Calculated properties

compound & symmetry & system & theory & remark & E_rel (reference: P-4m2 ordering, 100% unlike pairs) [meV atom⁻¹] \\
\hline
Zr2MnIr2CuAl2 & P-4m2 & P-4m2 order with 67% unlike pairs & PET-OMat-S (machine-learned potential) & - & 43.18 \\
Mn2IrCo2CuAl2 & Fmm2, orthorhombic & - & r2SCAN & doubtful: it includes the strain energy of another functional's geometry & -13.84 \\
Ti2Ru2CoCuAl2 & P-4m2 & P-4m2 order with 67% unlike pairs & RPA@r2SCAN & - & -31.89 \\
ZrTiPd2Si2 & I-4 & - & WC & doubtful: it includes the strain energy of another functional's geometry & 471.8 \\
HfTiNi2Cu2In2 & P-4m2, tetragonal & ordered, space group P-4m2, 33% unlike pairs & MACE-MPA-0 (machine-learned potential) & - & 79.96 \\
Ti2CrIr2CuGa2 & P-4m2, tetragonal & ordered, space group P-4m2, 33% unlike pairs & BEEF-vdW & doubtful: it includes the strain energy of another functional's geometry & 115.1 \\
Mg2HfZrRh2Ga2 & Fmm2 & - & r2SCAN & doubtful & 29.95 \\
MnFeIr2Co2In2 & I222, orthorhombic & - & vdW-DF2 & doubtful: it includes the strain energy of another functional's geometry & 19.87 \\
Hf2Ir2Co2InGa & P-4m2 & P-4m2 order with 33% unlike pairs & r2SCAN & doubtful: it includes the strain energy of another functional's geometry & 173.9 \\
Mn2IrRh2PtAl2 & P-4m2, tetragonal & ordered, space group P-4m2, 67% unlike pairs & HSE06 & doubtful: it includes the strain energy of another functional's geometry & 9.628 \\